First-principles data

r²SCAN run on ordered CdSe₀.₄Te₀.₆ (space group R3m) finished: computed Eg (direct) = 0.662 eV
PW91 run on CoAuCu (space group P3m1), at 10 GPa finished: electronic density of states near the Fermi level (within about 0.2 eV) = 0.856 states/eV per atom, largest local spin magnetic moment μ_spin = 1.726 μ_B
LDA run on In2Ga3B3N8 (space group Pm) finished: hole effective mass (harmonic mean over directions) = 0.611 mₑ
PBEsol run on Sn₄C₃Ge (space group P3m1) finished: volume = 18.5 Å3/atom
r²SCAN+D3(BJ) run on CdSiN₂ (space group P6̄m2) finished: electronic density of states near the Fermi level (within about 0.2 eV) = 0.441 states/eV per atom, Fermi-surface average of vF = 4.063 10⁵ m/s
PBE run on Ru₂PtNiSi₄ (space group Pm) finished: volume = 13.8 Å3/atom
PBEsol run on tetragonal NbRu, +1% uniaxial strain along [110] finished: unit-cell parameter a = 3.038 Å, c-axis length = 3.356 Å, density = 10.40 g/cm³, average nearest-neighbour interatomic distance = 2.713 Å, shortest Ru nearest-neighbour distance = 2.713 Å, maximum first-shell Ru–neighbour separation r_max = 3.356 Å; vs experiment: unstrained NbRu (β' martensite, tetragonal, P4/mmm): a = 3.106 Å (intermediate-temperature phase)
HSE06 run on InS, sheet, +1.6% biaxial strain in its plane finished: electron affinity = 4.20 eV
WC run on HfZr2TiO8 (space group P2), P2 order with 75% unlike pairs finished: computed bandgap = 2.98 eV
GFN1-xTB (tight binding) run on HfTi5N6 (space group P-1), +2.4% biaxial strain in the (100) plane finished: volume = 9.6 Å3/atom
vdW-DF-cx run on ordered Sn₀.₂₅Si₀.₇₅C (space group P3m1), +2% biaxial strain in the (0001) plane finished: total energy per atom referenced to zero strain = 14.06 meV atom⁻¹, ⟨σ∥⟩ (tension positive) = 8.908 GPa
PBE run on SrSiN₂ (space group P4/nmm) (remark: doubtful) finished: electronic density of states near the Fermi level (within about 0.2 eV) = 0.081 states/eV per atom